DFT results

According to DFT (r2SCAN), MgFe2Pt9 [#123] has a DOS(EF) (with SOC) of 0.77 per eV per atom and an E_coh (SOC) of 5.16 eV atom⁻¹.